{"compound": "LuNi4B (lutetium nickel boride)", "space_group": "#191", "method": "r2SCAN + spin-orbit coupling + Boltzmann transport", "remark": "the same calculation in r2SCAN missed its lab check", "phonon-limited electrical resistivity along a at 373 K [uOhm cm]": 35.6, "phonon-limited electrical resistivity along c at 373 K [uOhm cm]": 13.4, "average electrical resistivity over crystal directions at 373 K, phonon scattering only [uOhm cm]": 22.9}